compound; symmetry; system; method; remark; result
platinum tin vanadium selenide PtSnV2Se8; C2/m; -; rVV10; without LO-TO splitting; highest-frequency Γ mode without LO–TO splitting 230 cm⁻¹
SrPt2GaGe; P4/nmm; (100) surface, 8.6 Å film; HSE06; doubtful: it includes the strain energy of another functional's geometry; surface energy γ 0.88 J/m2